Calculated properties

formula	symmetry	case	theory	remark	highest-frequency Γ mode without LO–TO splitting [cm^-1]
LaYO₂	R3̄m	-	DFT (r2SCAN)	without LO-TO splitting	567
In₆As₅N	P31m	-	DFT (r2SCAN)	without LO-TO splitting	483
Sc₄As₃S	Cmmm	on the lattice of Sc4As3Se	MACE-MPA-0 (machine-learned potential)	without LO-TO splitting	251
BaCa2Mg	Fm-3m	-	vdW-DF3-opt2	without LO-TO splitting	146